[B2GP-PLYP-D3(BJ)//ωB97X-D3(BJ)] gas-phase dissociative electron attachment e⁻ + Mo(MeCp)(NO) → Mo(MeCp) + NO⁻ (remark: not checked against measurements; a ground state's spin is unsure; spin-contaminated): thermochemical onset at 0 K = 3.29 eV
[r²SCAN-D4//ωB97X-D3(BJ)] ionizing electron–TiO(OH)2 collision in the gas phase that yields the TiO(OH) cation, a neutral OH fragment and 2 free electrons (remark: not checked against measurements): thermochemical onset at 0 K = 12.29 eV